Relaxed structures from a DFT study of interstitial H near the interface of amorphous HfO2 on amorphous In2O3

They can include metastable forms and reference structures, such as a clean host or a free molecule. Learned potentials proposed many of the starting structures, and made any amorphous part.

A periodic cell (HHf40In52O158, charge -1), relaxed in r2SCAN:
251
Lattice="11 0 0 0 11 0 0 0 26.2338" pbc="T T T"
O 9.52 7.151 0.241
Hf 7.708 8.159 0.208
O 5.847 9.486 0.222
Hf 5.565 5.517 0.317
O 10.986 4.606 0.413
O 3.885 6.499 0.499
In 9.835 0.251 0.636
O 1.062 0.845 0.555
In 1.808 5.726 0.591
O 7.726 0.885 0.732
O 2.709 3.708 0.98
O 2.801 9.695 1.097
In 5.722 0.36 1.381
In 0.757 2.934 1.414
In 4.331 8.319 1.442
O 3.772 1.294 1.577
O 6.485 7.198 1.608
O 8.67 9.354 1.638
O 9.895 2.017 1.873
In 10.734 8.343 1.887
In 7.913 2.894 2.039
O 5.553 4.631 2.083
O 1.535 7.28 2.079
In 2.123 0.165 2.448
O 6.087 2.037 2.62
In 4.18 3.082 2.702
O 1.004 4.788 2.902
O 0.192 10.203 3.034
O 8.187 4.73 3.104
O 5.601 10.142 3.175
O 1.36 1.973 3.276
In 7.502 9.222 3.324
O 4.301 7.446 3.4
In 6.37 6 3.465
In 10.121 5.362 3.593
O 10.021 7.478 3.716
In 2.358 6.437 3.792
In 10.272 1.443 3.911
O 8.231 1.995 4.06
O 3.489 4.513 4.178
O 7.139 7.615 4.481
O 2.685 10.549 4.473
In 6.33 0.964 4.567
O 4.35 1.996 4.643
O 10.4 3.448 4.74
In 1.554 3.614 4.665
In 4.249 9.034 4.847
O 7.881 10.454 4.939
In 0.785 9.584 5.014
O 2.248 8.045 5.258
In 8.232 3.653 5.397
O 6.36 5.034 5.409
O 1.292 5.587 5.606
In 8.925 7.556 5.628
O 10.718 0.467 5.677
O 9.213 5.527 5.676
In 4.768 3.705 5.836
In 3.196 0.853 6.118
O 6.696 2.417 6.227
O 5.103 10.682 6.162
O 1.846 2.543 6.418
O 10.367 8.888 6.472
O 4.616 7.886 6.64
In 8.994 10.56 6.663
In 10.745 4.972 6.998
In 2.636 6.732 6.981
In 6.01 6.306 7.173
O 7.57 7.875 7.201
O 4.143 5.17 7.282
O 9.714 3.105 7.439
In 0.343 1.583 7.517
O 4.198 2.309 7.486
O 1.878 10.888 7.611
In 5.989 1.324 7.849
In 5.733 9.29 7.88
O 7.409 10.744 8.104
O 1.49 4.941 8.222
O 10.126 0.106 8.403
O 10.115 6.449 8.363
In 2.983 3.607 8.571
O 7.307 5.105 8.594
O 1.733 7.702 8.572
In 0.384 9.278 8.556
O 4.709 10.908 9.021
In 8.28 7.157 9.09
O 5.944 7.591 9.136
In 8.592 3.312 9.192
O 1.476 2.169 9.396
In 2.66 0.326 9.591
O 6.616 2.369 9.599
In 0.764 6.135 9.725
O 9.584 8.84 9.709
In 8.637 10.775 9.992
O 10.242 4.443 10.142
O 4.067 4.16 10.227
In 6.06 4.504 10.194
O 1.341 9.97 10.447
O 9.345 1.82 10.627
In 5.588 0.777 10.846
H 9.592 4.68 10.838
O 6.676 9.963 10.898
In 0.363 2.836 11.108
O 7.936 7.283 11.203
In 5.669 7.982 11.182
O 3.606 1.075 11.344
O 7.884 4.298 11.323
O 3.553 7.405 11.279
O 1.627 4.711 11.496
O 0.475 7.146 11.495
O 5.732 5.879 11.776
In 9.697 8.27 11.823
In 2.006 8.624 11.88
In 3.64 5.394 11.966
O 9.042 10.298 12.067
In 8.266 2.588 12.426
O 6.718 1.198 12.499
O 0.977 1.593 12.796
O 10.24 3.689 12.849
In 7.66 5.883 12.792
In 3.076 2.19 13.01
In 0.258 5.518 13.001
O 4.418 3.707 13.154
O 5.838 8.643 13.219
In 7.181 10.252 13.205
O 0.211 9.058 13.319
O 9.511 6.797 13.435
In 10.465 10.992 13.377
O 3.131 9.094 13.575
O 9.268 1.601 14.024
O 7.191 3.523 14.169
O 3.98 6.101 14.189
O 1.555 4.016 14.254
O 3.655 1.027 14.62
Hf 0.129 2.68 14.615
O 6.705 6.051 14.622
Hf 4.528 8.112 14.737
O 8.748 9.336 14.678
Hf 5.382 4.349 14.823
O 0.788 6.49 14.785
In 2.242 10.455 14.838
O 6.89 0.382 15.147
Hf 10.445 8.062 15.145
O 0.495 0.567 15.172
Hf 7.93 2.24 15.61
O 9.681 3.678 15.642
Hf 2.431 5.544 15.55
O 1.204 8.869 15.744
O 3.581 3.882 15.946
O 6.174 8.462 15.874
O 3.86 9.783 16.105
Hf 4.927 0.646 16.206
O 5.894 2.636 16.263
O 9.224 6.572 16.283
O 3.35 7.214 16.361
Hf 7.141 6.867 16.477
Hf 8.079 10.107 16.484
O 9.13 0.868 16.592
O 0.888 2.483 16.613
O 5.685 5.387 16.736
O 10.05 9.418 16.903
Hf 9.398 4.772 17.286
Hf 0.085 0.788 17.405
O 1.736 5.09 17.39
Hf 2.278 8.557 17.402
O 8.04 3.266 17.465
O 6.255 10.756 17.488
O 3.659 1.201 17.634
Hf 2.567 3.152 17.66
O 7.849 8.405 17.771
O 1.518 10.447 17.894
Hf 6.242 4.011 18.014
O 0.659 7.519 18.136
O 7.653 5.64 18.256
O 4.4 3.466 18.563
O 10.605 4.483 18.791
Hf 9.919 8.649 18.81
O 8.485 10.414 18.818
O 10.078 1.59 19.04
O 1.495 1.704 18.96
Hf 6.577 9.7 19.125
O 3.175 9.076 19.214
Hf 2.926 0.183 19.381
Hf 1.208 5.856 19.376
O 5.841 7.86 19.363
O 2.132 3.922 19.644
O 3.146 6.307 19.568
O 9.069 7.211 19.897
O 4.97 10.745 19.912
Hf 0.239 2.956 20.137
O 6.138 4.485 20.089
Hf 7.152 6.422 20.216
O 10.505 9.92 20.246
Hf 8.945 0.621 20.428
Hf 4.096 3.684 20.532
Hf 4.034 7.696 20.515
O 7.208 1.815 20.585
O 0.519 7.437 20.657
O 3.666 1.723 20.787
O 7.194 10.256 21.053
O 0.289 4.93 21.187
O 1.93 10.771 21.21
O 9.583 2.508 21.343
O 8.438 5.148 21.282
Hf 5.633 0.789 21.544
O 5.489 6.672 21.503
Hf 0.857 9.115 21.732
Hf 7.457 3.503 21.828
Hf 9.907 6.547 21.837
O 1.092 2.489 21.992
O 3.201 4.743 21.977
O 7.809 7.61 21.98
O 2.793 8.078 22.048
O 5.378 2.862 22.149
O 9.332 0.138 22.372
O 10.02 8.542 22.632
O 4.258 10.938 22.721
Hf 2.476 1.079 22.822
Hf 8.052 9.574 22.878
Hf 1.322 4.46 23.026
O 6.466 4.798 23.182
O 0.65 6.471 23.213
Hf 10.232 1.803 23.291
Hf 6.506 6.816 23.377
O 6.788 0.333 23.501
O 8.209 2.78 23.506
Hf 4.447 4.417 23.614
O 6.161 8.846 23.612
O 0.815 0.612 23.815
O 2.996 2.84 23.808
O 1.165 9.05 23.814
O 9.204 6.296 23.874
O 10.753 3.675 24.007
O 4.579 6.452 23.967
Hf 2.635 7.324 24.014
O 2.512 5.243 24.499
Hf 5.036 10.314 24.532
Hf 10.479 7.888 24.679
O 8.579 9.018 24.785
O 3.144 0.448 24.855
O 3.532 8.933 24.895
O 9.364 1.128 25.017
Hf 7.439 1.788 25.108
In 9.402 4.792 25.34
O 6.91 6.558 25.403
O 4.988 3.9 25.499
O 5.489 1.146 25.567
O 1.283 7.384 25.603
Hf 1.79 10.107 25.559
In 3.545 2.263 25.874
O 7.847 3.613 26.177
O 10.876 9.504 26.219

A periodic cell (HHf40In52O158, charge -1), relaxed in r2SCAN:
251
Lattice="11 0 0 0 11 0 0 0 26.2338" pbc="T T T"
O 9.526 7.138 0.217
Hf 7.706 8.171 0.195
O 5.894 9.489 0.166
Hf 5.553 5.533 0.334
O 0.025 4.612 0.399
In 9.854 0.261 0.626
O 1.074 0.839 0.56
In 1.827 5.752 0.597
O 3.897 6.535 0.55
O 7.745 0.882 0.731
O 2.733 3.712 0.985
O 2.83 9.674 1.104
In 5.742 0.346 1.362
In 0.778 2.944 1.417
In 4.407 8.352 1.537
O 3.791 1.287 1.575
O 6.485 7.22 1.633
O 8.667 9.327 1.647
O 9.903 2.028 1.87
In 10.715 8.34 1.904
In 7.92 2.907 2.051
O 5.588 4.598 2.084
O 1.504 7.273 2.1
In 2.135 0.152 2.442
O 6.115 1.985 2.641
In 4.199 3.063 2.702
O 1.019 4.768 2.906
O 8.24 4.791 2.962
O 5.511 9.963 3.017
O 0.189 10.206 3.038
O 1.378 1.961 3.27
In 7.451 9.161 3.302
In 6.441 5.942 3.473
O 4.284 7.382 3.453
In 10.135 5.335 3.605
O 10.028 7.46 3.735
In 2.349 6.424 3.806
In 10.281 1.443 3.89
O 8.247 2.054 4.098
O 3.514 4.476 4.183
O 7.141 7.577 4.504
O 2.681 10.538 4.463
In 6.361 0.982 4.6
O 4.386 1.97 4.648
In 1.58 3.595 4.666
O 10.438 3.426 4.756
In 4.221 8.989 4.859
O 7.86 10.455 4.871
In 0.787 9.591 5.021
O 2.229 8.041 5.288
O 6.429 4.975 5.427
In 8.317 3.581 5.572
O 1.311 5.572 5.595
In 8.943 7.523 5.633
O 10.687 0.469 5.663
O 9.244 5.495 5.679
In 4.802 3.683 5.83
In 3.23 0.824 6.112
O 5.106 10.611 6.096
O 6.721 2.365 6.284
O 1.874 2.523 6.421
O 10.347 8.898 6.462
In 8.967 10.558 6.627
O 4.609 7.839 6.655
In 10.785 4.962 7.02
In 2.644 6.722 7.013
In 6.03 6.275 7.179
O 7.58 7.852 7.195
O 4.187 5.137 7.274
O 9.675 3.11 7.434
In 0.333 1.573 7.482
O 4.231 2.272 7.487
O 1.854 10.848 7.547
In 5.743 9.263 7.844
In 6.032 1.358 7.95
O 7.396 10.726 8.078
O 1.581 5.007 8.176
O 10.111 6.478 8.323
O 10.11 0.105 8.382
In 3.01 3.6 8.535
In 0.343 9.245 8.533
O 1.722 7.707 8.604
O 7.335 5.062 8.657
O 4.682 10.854 8.97
In 8.281 7.14 9.099
O 5.965 7.555 9.113
O 1.527 2.147 9.33
In 8.748 3.444 9.347
In 2.628 0.289 9.513
In 0.722 6.091 9.727
O 9.563 8.844 9.716
O 6.626 2.282 9.768
O 10.444 4.386 10.035
In 8.625 10.773 9.971
O 4.078 4.113 10.225
In 6.084 4.407 10.228
O 1.28 10.002 10.435
O 9.317 1.778 10.708
In 5.505 0.603 10.841
O 6.695 9.888 10.843
In 0.452 2.908 11.029
O 7.954 7.266 11.215
In 5.7 7.936 11.158
O 3.534 0.953 11.325
O 3.596 7.416 11.277
O 7.936 4.202 11.445
O 1.693 4.764 11.536
O 0.507 7.21 11.467
O 5.77 5.829 11.765
In 9.706 8.297 11.825
In 2.045 8.662 11.814
In 3.679 5.398 11.949
O 8.979 10.312 12.101
H 9.487 4.116 12.236
In 7.962 2.342 12.369
O 6.444 1.01 12.614
O 0.971 1.735 12.757
O 10.262 3.883 12.792
In 7.69 5.885 12.798
In 3.125 2.143 12.954
In 0.373 5.659 12.994
In 10.519 0.114 13.21
O 4.393 3.704 13.152
O 5.819 8.565 13.213
O 0.177 9.139 13.32
In 7.17 10.137 13.286
O 9.55 6.831 13.437
O 3.106 9.12 13.549
O 9.258 1.686 13.935
O 7.111 3.435 14.118
O 4.001 6.098 14.207
O 1.459 4.098 14.296
O 3.633 1.044 14.62
O 6.792 5.972 14.643
Hf 0.108 2.714 14.652
Hf 4.473 8.12 14.739
O 8.659 9.259 14.748
Hf 5.364 4.345 14.827
O 0.833 6.59 14.796
In 2.213 10.475 14.82
O 0.475 0.61 15.098
Hf 10.439 8.114 15.144
O 6.906 0.402 15.177
Hf 7.919 2.272 15.602
O 9.643 3.718 15.621
Hf 2.423 5.559 15.57
O 1.188 8.925 15.762
O 3.559 3.882 15.938
O 6.102 8.424 15.874
O 3.836 9.808 16.092
Hf 4.913 0.659 16.204
O 5.884 2.657 16.274
O 9.257 6.607 16.306
O 3.323 7.237 16.363
Hf 7.145 6.885 16.464
Hf 8.081 10.158 16.515
O 9.144 0.917 16.558
O 0.865 2.487 16.599
O 5.668 5.411 16.73
O 10.069 9.513 16.926
Hf 9.39 4.803 17.293
Hf 0.07 0.781 17.404
O 1.723 5.098 17.396
Hf 2.267 8.586 17.411
O 8.029 3.293 17.459
O 6.226 10.748 17.484
O 3.66 1.222 17.636
Hf 2.558 3.159 17.667
O 7.853 8.431 17.754
O 1.529 10.473 17.905
Hf 6.229 4.038 18.009
O 0.651 7.544 18.143
O 7.646 5.665 18.245
O 4.384 3.498 18.56
O 10.598 4.495 18.794
Hf 9.912 8.663 18.803
O 8.461 10.45 18.805
O 1.493 1.726 18.949
O 10.082 1.59 19.032
Hf 6.564 9.711 19.129
O 3.18 9.092 19.216
Hf 2.927 0.201 19.39
Hf 1.201 5.872 19.387
O 5.843 7.868 19.361
O 2.124 3.938 19.649
O 3.14 6.322 19.568
O 9.065 7.222 19.89
O 4.968 10.76 19.918
Hf 0.237 2.968 20.137
O 6.133 4.5 20.085
Hf 7.149 6.434 20.22
O 10.49 9.927 20.239
Hf 8.937 0.636 20.427
Hf 4.091 3.7 20.536
Hf 4.034 7.706 20.517
O 7.202 1.828 20.581
O 0.518 7.446 20.666
O 3.661 1.741 20.784
O 7.196 10.265 21.049
O 0.287 4.943 21.19
O 1.92 10.788 21.205
O 9.58 2.518 21.332
O 8.437 5.155 21.275
O 5.488 6.685 21.508
Hf 5.634 0.801 21.553
Hf 0.853 9.13 21.734
Hf 7.453 3.513 21.824
Hf 9.9 6.557 21.84
O 1.091 2.506 21.992
O 3.199 4.756 21.984
O 7.812 7.615 21.975
O 2.789 8.089 22.042
O 5.375 2.873 22.148
O 9.331 0.149 22.365
O 10.019 8.553 22.63
O 4.251 10.951 22.717
Hf 2.471 1.089 22.831
Hf 8.053 9.583 22.873
Hf 1.316 4.471 23.036
O 6.467 4.805 23.18
O 0.639 6.479 23.228
Hf 10.23 1.818 23.287
Hf 6.519 6.819 23.384
O 6.784 0.336 23.489
O 8.201 2.77 23.49
Hf 4.448 4.427 23.621
O 6.165 8.849 23.594
O 0.808 0.627 23.806
O 2.995 2.849 23.815
O 1.167 9.063 23.81
O 9.187 6.308 23.867
O 10.739 3.693 24.004
O 4.587 6.459 23.977
Hf 2.643 7.335 24.008
O 2.515 5.257 24.505
Hf 5.045 10.315 24.527
Hf 10.485 7.899 24.677
O 8.586 9.028 24.78
O 3.141 0.446 24.863
O 3.543 8.94 24.873
O 9.371 1.134 25.011
Hf 7.45 1.802 25.113
In 9.41 4.832 25.37
O 6.906 6.559 25.417
O 4.99 3.918 25.505
O 5.498 1.157 25.563
O 1.307 7.417 25.605
Hf 1.811 10.081 25.58
In 3.554 2.263 25.876
O 7.869 3.606 26.168
O 10.88 9.504 26.228

A periodic cell (HHf40In52O158, charge +1), relaxed in HSE06:
251
Lattice="11 0 0 0 11 0 0 0 26.2338" pbc="T T T"
O 10.87 9.501 0.02
Hf 7.718 8.119 0.239
Hf 5.602 5.488 0.345
O 9.523 7.17 0.3
O 5.779 9.449 0.308
O 10.978 4.554 0.429
In 1.805 5.664 0.536
O 3.896 6.433 0.507
In 9.816 0.231 0.641
O 1.035 0.853 0.578
O 7.718 0.868 0.747
O 2.698 3.67 1
O 2.728 9.707 1.104
In 4.194 8.291 1.343
In 5.71 0.341 1.405
In 0.748 2.898 1.425
O 3.768 1.284 1.611
O 6.557 7.088 1.611
O 8.652 9.355 1.677
O 9.896 1.966 1.918
In 10.753 8.31 1.883
In 7.923 2.838 2.031
O 1.54 7.21 2.047
O 5.557 4.614 2.13
In 2.098 0.164 2.453
O 6.093 2.024 2.63
In 4.187 3.078 2.703
O 0.987 4.751 2.932
O 0.237 10.126 3.068
O 8.211 4.659 3.165
O 1.341 1.954 3.305
O 4.266 7.537 3.338
O 5.654 10.217 3.272
In 6.442 5.987 3.447
In 7.513 9.25 3.352
In 10.14 5.34 3.613
O 10.051 7.43 3.721
In 2.37 6.429 3.762
In 10.277 1.461 3.955
O 8.238 1.968 4.073
O 3.471 4.527 4.174
O 7.193 7.607 4.454
O 2.698 10.553 4.506
In 6.338 0.972 4.565
O 4.353 2.042 4.651
In 1.553 3.612 4.671
O 10.395 3.44 4.799
In 4.255 9.059 4.815
In 0.812 9.571 5.024
O 7.907 10.443 4.98
O 2.263 8.021 5.243
In 8.201 3.682 5.318
O 6.346 5.075 5.405
O 1.281 5.576 5.613
In 8.954 7.531 5.613
O 10.733 0.449 5.687
O 9.214 5.507 5.703
In 4.764 3.75 5.82
In 3.213 0.886 6.108
O 6.701 2.461 6.192
O 5.13 10.756 6.161
O 1.839 2.53 6.411
O 10.383 8.869 6.451
O 4.666 7.957 6.599
In 9.031 10.538 6.671
In 10.747 4.934 7.01
In 2.618 6.723 6.951
O 4.15 5.232 7.246
In 6.012 6.351 7.168
O 7.617 7.851 7.194
In 0.368 1.562 7.536
O 4.215 2.367 7.463
O 9.778 3.08 7.527
O 1.917 10.908 7.6
In 5.999 1.341 7.779
In 5.774 9.326 7.856
O 7.439 10.771 8.073
O 1.505 4.927 8.216
O 10.163 0.066 8.397
O 10.12 6.387 8.393
O 1.704 7.671 8.522
In 2.987 3.607 8.575
O 7.291 5.117 8.591
In 0.399 9.259 8.582
O 4.741 10.933 8.944
In 8.304 7.138 9.081
O 5.943 7.63 9.091
In 8.615 3.316 9.231
O 1.513 2.151 9.4
O 6.638 2.368 9.521
In 2.699 0.309 9.563
In 0.783 6.104 9.732
O 9.602 8.832 9.708
In 8.674 10.754 10.011
O 4.083 4.163 10.2
O 10.273 4.391 10.161
In 6.065 4.49 10.176
O 1.429 9.922 10.391
O 9.334 1.785 10.604
In 5.652 0.766 10.75
O 6.694 9.955 10.804
H 9.675 4.626 10.892
In 0.424 2.824 11.134
In 5.662 7.963 11.14
O 7.95 7.258 11.167
O 3.694 1.048 11.256
O 7.869 4.25 11.298
O 3.55 7.396 11.264
O 1.638 4.751 11.472
O 0.467 7.146 11.468
O 5.742 5.877 11.726
In 9.691 8.249 11.833
In 1.992 8.6 11.882
In 3.651 5.394 11.963
O 8.999 10.256 12.093
O 6.72 1.187 12.43
In 8.286 2.559 12.418
O 1.145 1.719 12.794
O 10.247 3.675 12.815
In 7.657 5.864 12.757
In 3.202 2.11 12.949
In 0.269 5.509 13.009
O 4.414 3.709 13.123
O 5.809 8.651 13.15
In 7.102 10.256 13.166
O 0.187 9.012 13.317
O 9.506 6.747 13.405
O 3.116 9.091 13.543
In 10.185 10.774 13.717
O 9.286 1.601 14.005
O 7.185 3.445 14.152
O 3.987 6.097 14.171
O 1.494 4.109 14.283
O 3.705 0.978 14.584
Hf 0.175 2.658 14.558
O 6.727 5.98 14.59
Hf 4.51 8.11 14.722
O 8.785 9.349 14.662
Hf 5.396 4.312 14.813
O 0.812 6.516 14.776
In 2.247 10.453 14.802
O 6.904 0.339 15.123
O 0.516 0.559 15.139
Hf 10.467 7.987 15.18
Hf 2.447 5.531 15.545
Hf 7.948 2.211 15.612
O 9.686 3.611 15.642
O 1.189 8.901 15.74
O 6.206 8.423 15.787
O 3.588 3.865 15.923
O 3.858 9.769 16.076
Hf 4.932 0.625 16.209
O 5.905 2.602 16.259
O 9.207 6.512 16.266
O 3.347 7.231 16.332
Hf 7.138 6.825 16.462
Hf 8.061 10.057 16.505
O 9.155 0.799 16.562
O 0.928 2.463 16.573
O 5.696 5.345 16.71
O 10.001 9.287 16.902
Hf 9.394 4.718 17.275
Hf 0.107 0.817 17.412
O 1.764 5.077 17.388
Hf 2.271 8.565 17.387
O 8.037 3.223 17.467
O 6.258 10.721 17.479
O 3.651 1.171 17.624
Hf 2.578 3.145 17.652
O 7.785 8.364 17.768
O 1.482 10.435 17.917
Hf 6.244 3.981 18.011
O 0.668 7.497 18.116
O 7.645 5.603 18.249
O 4.405 3.436 18.566
O 10.617 4.456 18.771
Hf 9.929 8.613 18.841
O 8.486 10.368 18.816
O 1.497 1.707 18.942
O 10.08 1.568 19.041
Hf 6.57 9.675 19.136
O 3.179 9.075 19.192
Hf 2.921 0.173 19.387
Hf 1.208 5.838 19.36
O 5.827 7.85 19.393
O 2.136 3.91 19.644
O 3.131 6.307 19.575
O 9.027 7.206 19.915
O 4.971 10.733 19.919
Hf 0.237 2.943 20.139
O 6.132 4.46 20.089
Hf 7.133 6.397 20.225
O 10.491 9.911 20.267
Hf 8.952 0.586 20.438
Hf 4.093 3.665 20.535
Hf 4.015 7.696 20.513
O 7.214 1.793 20.622
O 0.466 7.438 20.621
O 3.664 1.701 20.799
O 7.196 10.235 21.064
O 0.277 4.909 21.176
O 1.922 10.753 21.218
O 8.423 5.128 21.296
O 9.6 2.459 21.354
Hf 5.635 0.771 21.548
O 5.462 6.656 21.499
Hf 0.837 9.097 21.738
Hf 9.896 6.526 21.844
Hf 7.436 3.491 21.851
O 1.098 2.47 21.995
O 3.197 4.71 21.988
O 7.792 7.57 22.026
O 2.764 8.085 22.04
O 5.372 2.846 22.154
O 9.325 0.106 22.389
O 10.004 8.506 22.648
O 4.261 10.933 22.744
Hf 2.485 1.073 22.817
Hf 8.044 9.545 22.898
Hf 1.322 4.442 23.007
O 6.44 4.793 23.196
O 0.688 6.465 23.16
Hf 10.236 1.768 23.293
Hf 6.429 6.819 23.375
O 6.785 0.319 23.533
O 8.216 2.778 23.53
Hf 4.427 4.397 23.632
O 6.143 8.848 23.635
O 0.829 0.589 23.83
O 3.002 2.82 23.825
O 1.132 9.03 23.833
O 9.285 6.244 23.927
O 4.519 6.443 23.947
O 10.774 3.631 24.008
Hf 2.592 7.31 24.002
O 2.487 5.217 24.509
Hf 5.012 10.303 24.551
Hf 10.461 7.861 24.697
O 8.57 8.986 24.806
O 3.146 0.451 24.875
O 3.489 8.925 24.927
O 9.361 1.109 25.031
Hf 7.436 1.749 25.105
In 9.425 4.691 25.314
O 6.876 6.569 25.391
O 4.989 3.882 25.52
Hf 1.75 10.139 25.533
O 5.488 1.112 25.603
O 1.248 7.324 25.599
In 3.558 2.251 25.889
O 7.857 3.59 26.208

A periodic cell (HHf40In52O158, charge +1), relaxed in HSE06:
251
Lattice="11 0 0 0 11 0 0 0 26.2338" pbc="T T T"
O 10.862 9.502 0.021
Hf 7.716 8.102 0.248
O 9.529 7.157 0.287
O 5.774 9.424 0.326
Hf 5.651 5.456 0.376
O 10.992 4.548 0.452
In 1.822 5.651 0.514
O 3.933 6.389 0.507
In 9.808 0.228 0.645
O 1.033 0.865 0.576
O 7.723 0.859 0.752
O 2.712 3.663 1.004
O 2.697 9.738 1.087
In 4.117 8.285 1.273
In 5.724 0.326 1.42
In 0.763 2.892 1.432
O 3.788 1.281 1.624
O 6.645 7.014 1.624
O 8.652 9.337 1.685
O 9.905 1.954 1.925
In 10.763 8.304 1.878
O 1.568 7.228 1.997
In 7.948 2.846 2.077
O 5.607 4.574 2.159
In 2.103 0.174 2.459
O 6.127 1.999 2.652
In 4.211 3.065 2.725
O 1.059 4.79 2.959
O 8.316 4.671 3.119
O 0.236 10.138 3.073
O 1.372 1.97 3.31
O 4.245 7.593 3.268
O 5.666 10.226 3.299
In 7.503 9.226 3.354
In 6.597 5.904 3.454
In 10.203 5.325 3.663
In 2.418 6.435 3.708
O 10.094 7.426 3.729
In 10.304 1.442 3.949
O 8.275 1.994 4.132
O 3.518 4.535 4.191
O 7.214 7.581 4.467
O 2.691 10.577 4.517
In 6.376 0.98 4.585
O 4.374 2.044 4.669
In 1.597 3.627 4.698
O 10.456 3.419 4.769
In 4.259 9.084 4.758
In 0.817 9.563 5.026
O 7.919 10.424 4.975
O 2.27 8.018 5.178
O 6.47 5.034 5.426
In 8.366 3.607 5.528
In 8.983 7.519 5.595
O 10.732 0.44 5.694
O 1.32 5.564 5.668
In 4.845 3.752 5.821
O 9.33 5.51 5.775
In 3.213 0.897 6.127
O 6.732 2.432 6.23
O 5.12 10.758 6.175
O 1.836 2.568 6.469
O 4.697 7.954 6.516
O 10.394 8.856 6.473
In 9.021 10.52 6.678
In 2.715 6.74 6.875
In 10.854 5.005 7.148
In 6.064 6.365 7.135
O 4.231 5.242 7.222
O 7.682 7.798 7.219
O 4.233 2.371 7.448
In 0.335 1.576 7.53
O 9.697 3.135 7.46
O 1.899 10.929 7.605
In 5.998 1.329 7.801
In 5.699 9.352 7.84
O 7.416 10.741 8.065
O 1.643 5.043 8.303
O 10.14 0.087 8.394
O 1.818 7.8 8.391
In 2.973 3.552 8.556
O 7.294 5.153 8.617
In 0.387 9.268 8.574
O 10.263 6.313 8.661
O 5.833 7.67 9.049
O 4.705 10.952 8.965
In 8.392 7.104 9.073
In 8.578 3.335 9.294
O 1.486 2.146 9.39
O 6.6 2.38 9.525
In 2.659 0.303 9.585
H 10.304 5.173 9.576
O 9.581 8.856 9.687
In 1.486 6.334 9.899
In 8.647 10.769 10.009
O 10.235 4.285 10.063
In 5.997 4.534 10.149
O 4.03 4.162 10.205
O 1.401 9.895 10.402
O 9.278 1.766 10.626
In 5.617 0.809 10.772
O 6.68 9.998 10.788
In 0.381 2.887 11.112
O 3.153 7.192 11.095
O 7.899 7.265 11.126
In 5.779 8.013 11.082
O 3.654 1.049 11.277
O 7.695 4.229 11.349
O 1.627 4.723 11.509
O 0.383 7.131 11.458
O 5.649 5.978 11.686
In 9.646 8.241 11.808
In 3.64 5.347 12.044
In 1.881 8.617 11.969
O 8.965 10.235 12.096
In 8.259 2.571 12.429
O 6.688 1.188 12.459
In 7.604 5.849 12.73
O 1.091 1.721 12.768
O 10.202 3.662 12.838
In 0.172 5.508 12.945
In 3.142 2.111 12.966
O 4.421 3.67 13.143
O 5.756 8.662 13.095
In 7.074 10.265 13.183
O 0.155 9.013 13.321
O 9.428 6.767 13.392
O 3.109 9.078 13.534
In 10.157 10.778 13.707
O 9.248 1.589 14.017
O 3.928 6.094 14.145
O 7.172 3.437 14.199
O 1.485 4.082 14.265
Hf 0.151 2.653 14.545
O 3.674 0.97 14.594
O 6.656 5.98 14.562
O 0.755 6.486 14.735
Hf 4.495 8.089 14.719
O 8.763 9.349 14.661
Hf 5.386 4.28 14.84
In 2.229 10.439 14.816
O 6.881 0.326 15.136
O 0.498 0.55 15.129
Hf 10.43 7.971 15.172
Hf 2.395 5.515 15.522
Hf 7.936 2.191 15.632
O 9.672 3.587 15.663
O 6.202 8.417 15.746
O 1.17 8.873 15.727
O 3.566 3.867 15.928
O 3.846 9.746 16.07
Hf 4.916 0.613 16.213
O 9.17 6.486 16.248
O 5.883 2.584 16.28
O 3.327 7.212 16.312
Hf 7.119 6.813 16.451
Hf 8.044 10.036 16.51
O 9.146 0.774 16.574
O 0.923 2.453 16.57
O 5.69 5.328 16.714
O 9.97 9.232 16.898
Hf 9.373 4.704 17.283
Hf 0.098 0.821 17.413
O 1.731 5.068 17.377
Hf 2.256 8.549 17.378
O 8.021 3.204 17.488
O 6.239 10.708 17.486
O 3.636 1.157 17.628
Hf 2.563 3.143 17.652
O 7.738 8.347 17.757
O 1.462 10.423 17.904
Hf 6.232 3.968 18.027
O 0.658 7.483 18.108
O 7.629 5.595 18.252
O 4.39 3.426 18.57
O 10.598 4.448 18.777
O 8.48 10.343 18.82
O 1.484 1.699 18.946
Hf 9.933 8.603 18.854
O 10.066 1.564 19.044
Hf 6.558 9.665 19.141
O 3.161 9.071 19.181
Hf 2.907 0.165 19.388
Hf 1.191 5.83 19.355
O 5.807 7.844 19.39
O 2.122 3.906 19.642
O 3.112 6.307 19.562
O 9.003 7.21 19.915
O 4.957 10.72 19.93
Hf 0.224 2.938 20.143
O 6.116 4.453 20.095
Hf 7.117 6.392 20.228
O 10.488 9.915 20.268
Hf 8.942 0.578 20.441
Hf 4.081 3.655 20.54
Hf 3.998 7.693 20.504
O 7.204 1.789 20.624
O 0.439 7.442 20.603
O 3.651 1.692 20.804
O 7.189 10.232 21.068
O 0.264 4.906 21.175
O 1.91 10.753 21.222
O 8.411 5.123 21.292
O 9.59 2.454 21.358
O 5.446 6.656 21.49
Hf 5.629 0.763 21.554
Hf 0.826 9.095 21.735
Hf 9.881 6.522 21.845
Hf 7.424 3.488 21.857
O 1.088 2.47 22
O 3.185 4.704 21.987
O 7.779 7.563 22.033
O 2.747 8.091 22.028
O 5.362 2.838 22.158
O 9.319 0.104 22.394
O 9.993 8.503 22.644
O 4.252 10.926 22.75
Hf 2.481 1.077 22.819
Hf 8.036 9.543 22.906
Hf 1.312 4.441 23.007
O 0.691 6.471 23.14
O 6.424 4.797 23.189
Hf 10.224 1.774 23.299
Hf 6.402 6.824 23.373
O 6.775 0.32 23.538
O 8.204 2.775 23.534
Hf 4.415 4.399 23.64
O 6.131 8.852 23.636
O 0.826 0.598 23.842
O 2.998 2.82 23.829
O 1.123 9.038 23.828
O 9.296 6.236 23.929
O 4.491 6.452 23.918
O 10.766 3.636 24.017
Hf 2.577 7.316 23.99
O 2.477 5.216 24.511
Hf 5.008 10.305 24.556
Hf 10.454 7.862 24.694
O 8.565 8.98 24.808
O 3.149 0.458 24.874
O 3.478 8.921 24.946
O 9.355 1.116 25.037
Hf 7.432 1.76 25.123
In 9.433 4.706 25.345
O 6.858 6.571 25.381
O 5.005 3.873 25.517
Hf 1.728 10.166 25.52
O 5.492 1.1 25.619
O 1.24 7.311 25.584
In 3.571 2.248 25.897
O 7.854 3.6 26.227
